Task: estimate the PBEsol result for a kink in a densely packed, square-faceted step of type A on the (111) facet of Pt (#225) (unreconstructed, from the vicinal (15 13 23) surface with kinks 12.5 Å apart and terraces 9.1 Å wide, mean over the Pt atoms with 9 neighbours within 3.32 Å).
Answer: displacement Δz from the ideal bulk site along the outward normal of the vicinal surface -0.01 Å, mean bond strain with respect to the bulk crystal -0.7 % and ε$_{d}$ − E$_{F}$ (occupied states only) -2.84 eV

Q: What does r2SCAN+rVV10 give for tetragonal P42/nmc HfO$_{2}$ with Sc substituting 6.25% of the cation sites and charge-compensating vacancies on 1.56% of the O sites (clamped to the polar phase's (111) plane at -3% biaxial strain, in its own lowest orientation, one quasi-random Hf30Sc2O63 cell) (remark: not checked against measurements; the tetragonal cell is distorted, and is tetragonal only on average)?
A: The shortest edge length of the pseudo-cubic unit cell is 5.100 Å, the intermediate pseudo-cubic cell parameter is 5.102 Å and the longest pseudocubic axis is 5.237 Å.

Q: What does PBEsol ΔSCF on r2SCAN geometries give for the $\mathrm{F_{O}}$-$\mathrm{F_{O}}$ associate in rutile TiO$_{2}$ (charge +2, atom: Ti with 5 O at 1.84 to 1.94 Å and 1 F at 2.11 Å, 2.1 Å from the defect) (remark: such values missed their lab check, which had only other elements)?
A: The Ti 2p core-electron binding energy shift (ΔCEBE) relative to the pristine lattice is -0.02 eV.

Q: What does r2SCAN molecular dynamics give for the recoil ejection of Br from the surface of initially bare Cu(111), then modified (added Br: 1.5 per nm²) (kick along the outward normal to the Br atom, which has 3 Br-Cu bonds to the surface and is outermost, 0.66 nm² cell at 0 K, one trajectory after a recoil of 3.488 eV)?
A: The max. Br restoring force is 1.69 eV/Å, the Br height change z − z$_{0}$ at the peak restoring force is 0.77 Å, the θ$_{exit}$ (from the surface normal, as the Br comes clear) is 0 °, the kinetic energy of the outgoing bromine atom transverse to the surface normal as it comes free is 0.00 eV, the slab kinetic energy at the moment of Br escape is 0.09 eV and the maximum substrate atom displacement at the moment of Br escape is 0.13 Å.

Q: What does r2SCAN+rVV10 give for a top Ga atom (originally bonded to 3 F and 2 O) carrying 1 PMe3 on fluorinated (010)-oriented beta-phase Ga$_{2}$O$_{3}$, fluorine areal density 11.6×10¹⁴ cm⁻² (1.37 nm² cell) (remark: the surface is metastable, as it has a lower form)?
A: The Bader atomic charge of Ga is 1.80 e, the Q$_{Bader}$(ligands, total) is 0.53 e, the outward displacement Δz of the gallium atom is 0.19 Å, the minimum Ga-surface bond length is 1.87 Å and the number of surface bonds retained by the Ga atom is 4.

Q: What does r2SCAN+rVV10 give for the reaction PH2* → PH* + H* (decomposition of an adsorbed fragment; the group's H moves to a surface Si atom that is two bonds from its site, and its P atom bonds to a surface Si atom that is two bonds from its site) at the two atoms of one dimer (Si-PH2 and Si-H) on otherwise clean Si(001)-2×1, strained by −3.0% in its plane (2.22 nm² cell) (remark: a bare dimer is flat rather than buckled in some state)?
A: The ZPVE correction to the activation barrier is -0.11 eV and the change in the calculated reaction energy on including ZPE is 0.00 eV.

Task: estimate the r2SCAN result for AlN (wurtzite), Gd content 16.7% of cation sites (stress-free, one quasi-random Al40Gd8N48 cell, single domain) (remark: the same calculation in r2SCAN+rVV10 missed its lab check).
Answer: piezoelectric modulus d$_{33}$ 7.7 pm/V, piezoelectric modulus d$_{31}$ -3.4 pm/V, piezoelectric modulus d$_{15}$ -4.2 pm/V and d33,f (clamped film, along c) 5.09 pm/V

Q: What does PBE0-D3(BJ)//ωB97X-D3(BJ) give for the gas-phase protolysis Ru(C2H5)Cp(CO)2 + HCl → RuCpCl(CO)2 + C2H6 (remark: the same calculation in ωB97M-V missed its lab check on transition metals' reaction enthalpies)?
A: The enthalpy of reaction at 298 K is -91.9 kJ/mol.